B2NbO8Ta in I-4m2
functional: GGA-PBE
unit-cell parameter a: 6.281 angstrom
unit-cell parameter c: 5.519 angstrom

C3Hf2Ta(10-10) in P-3m1, 5.6 Å slab
functional: r²SCAN
vacuum work function: 3.74 eV

C6Ge4SiSn in Cm
functional: GGA-PBEsol
energy of mixing ΔE_mix (reference states: SnSi5C6 and SnGe5C6, both in space group Cm): 10.90 meV atom⁻¹

Al2O3 in R-3, neutral O interstitial, 40-atom cell
functional: GGA-PBEsol
max. displacement of host atoms: 0.476 angstrom